First-principles data

VRu (space group P4/mmm)
functional: HISS+SOC
lowest optical-branch frequency at the BZ center (negative for an imaginary mode): 93.71 cm⁻¹

trigonal Sc₂O₂S (space group P3̄m1)
functional: PBEsol
elastic Debye temperature θ_D: 631.7 K

Al2B3N5 (space group I-4m2), at 2 GPa
functional: r2SCAN
calculated E_gap: 3.1 eV

SiGe5P8 (space group Cc)
functional: r2SCAN
density ρ: 3.500 g/cm3
mean distance to the closest neighbouring atom: 2.294 Å
unit cell dimension a: 9.993 Å
unit-cell parameter b: 16.91 Å
lattice constant c: 7.175 Å
β (conventional cell): 90.54 degrees